Calculated properties

- InGaZnO4 (amorphous, low density, 5.24 g/cm³), O atom (bonded to 1 In and 2 Ga; 3.78 Å from the defect) at interstitial H (charge +1; as a hydroxyl; nearest metals Ga at 2.3 Å, Zn at 2.6 Å, Zn at 2.8 Å, Ga at 3.3 Å and In at 3.5 Å): LAK on r²SCAN geometries (remark: such values missed their lab check; a learned potential made the glass) electric quadrupole coupling constant C_Q of the O-17 nucleus 4.85 MHz